DFT results

| Compound | Space group | Case | Method | Result |
|---|---|---|---|---|
| ScAlN2 | R3m, rhombohedral | at 16 gigapascals | hybrid DFT (HSE06) | calculated energy band gap 4.26 eV |
| SnGeSi2O8 | Cmmm, orthorhombic | - | DFT-PBEsol | low-frequency dielectric constant 13.4 |
| V2AuC | R3m, rhombohedral | - | HISS | calculated energy band gap 0.00 eV |
| LaAl2LuO6 | P3m1, trigonal | - | DD-r2SCANH | calculated smallest valence-to-conduction band gap at the same k-point 5.622 eV |
| TiCu2Zn | Fm-3m, cubic | - | revTPSS | mean atomic volume 12.8 Å³ per atom |
| NbTa4 | I4/mmm, tetragonal | same cell size and shape as NbW4 | DFT-PBEsol | density of states within about 0.2 eV of the Fermi energy 1.203 states/eV per atom; unscreened plasma energy averaged over polarisation directions 9.353 eV; Drude ħω_p (ab-plane component) 9.553 eV; c-axis unscreened plasma energy 8.940 eV; orientation-averaged ρλ product 4.006 10⁻¹⁶ Ω m²; ρλ figure of merit for basal-plane transport 3.833 10⁻¹⁶ Ω m² |
| TiSSe | Pnma, orthorhombic | same cell size and shape as ZrSSe | DFT-PBEsol | calculated energy band gap 0.56 eV |
| MoZn | P21/m | - | AM05 | mean atomic volume 14.4 Å³ per atom |